[r²SCAN] a-InGaZnO4, O atom (bonded to 1 In, 2 Ga and 1 Zn; 3.21 Å from the defect) at interstitial H (charge -1; as H on metal; nearest metals Ga at 1.7 Å, Zn at 1.7 Å, Zn at 2.8 Å, Ga at 3.1 Å and Zn at 3.2 Å) (remark: such values missed their lab check; a learned potential made the glass; usually not the lowest form at this charge): ¹⁷O quadrupolar coupling constant C_Q = -2.38 MHz, quadrupolar asymmetry parameter η_Q = 0.61